{"compound": "2H-tantalum(IV) sulfide", "system": "tantalum-site hafnium, 7.14% Hf", "method": "rVV10", "density of states within about 0.4 eV of the Fermi level [states/eV per atom]": 0.625}